When the 5-cation-layer CeO2(111) slab (fluorite, Fm-3m) in vacuum (clean slab) is calculated with r2SCAN+rVV10 (remark: not checked against measurements), the surface formation energy (mean of both faces) is 1.05 J/m^2, the energy relative to the bulk cubic (fluorite, Fm-3m) phase is 335.9 meV per cation and the abs(E_vac(top face) − E_vac(bottom face)) is 0.01 eV.
When a freestanding (001)-oriented HfO2 thin film 6 cation layers thick, cut from the ferroelectric orthorhombic Pca2_1 phase (1 N on O sites at the positive face and as many added H⁺ at the negative face per 26 Å² cell, polar c axis) is calculated with r2SCAN+rVV10 (remark: not checked against measurements), the surface formation energy (mean of both faces, relative to the crystal and free NH3 and H2O at 0 K) is 2.78 J/m^2, the energy above the monoclinic bulk (space group P21/c), with NH3 and H2O referenced to the free molecules at 0 K is 802.2 meV per cation and the polymorph energy of the bulk from which the slab was cut, measured from the monoclinic (P21/c) bulk is 44.8 meV per cation.
When a freestanding ZrO2 membrane with (100) faces and 6 cation layers, derived from the monoclinic P21/c polymorph (uncovered surfaces, 2×1 periodic cell) is calculated with r2SCAN+rVV10 (remark: not checked against measurements), the surface formation energy (mean of both faces) is 1.95 J/m^2, the energy with respect to the bulk monoclinic (P21/c) phase is 562.1 meV per cation and the abs(E_vac(top face) − E_vac(bottom face)) is 0.00 eV.
When a freestanding (100)-oriented Hf0.5Zr0.5O2 thin film 6 cation layers thick, cut from the ferroelectric orthorhombic Pca2_1 phase (c-axis polarization, alternating hafnium and zirconium planes, HCl uptake of 1 per 26 Å² per side) is calculated with LDA on r2SCAN+rVV10 geometries (remark: not checked against measurements), the surface formation energy (mean of both faces, relative to the crystal and free HCl at 0 K) is 0.50 J/m^2, the formation energy relative to monoclinic P21/c bulk and gas-phase HCl at 0 K is 175.7 meV per cation, the polymorph energy of the bulk from which the slab was cut, measured from the monoclinic (P21/c) bulk is 43.3 meV per cation and the total-energy change on adsorption per HCl added to the pristine slab (negative if stabilizing) is -2.106 eV.
When a free-standing (101) film of 6 cation layers cut from anatase (I41/amd) TiO2 (bare) is calculated with LDA on r2SCAN+rVV10 geometries (remark: not checked against measurements), the surface formation energy (mean of both faces) is 0.80 J/m^2 and the abs(E_vac(top face) − E_vac(bottom face)) is 0.01 eV.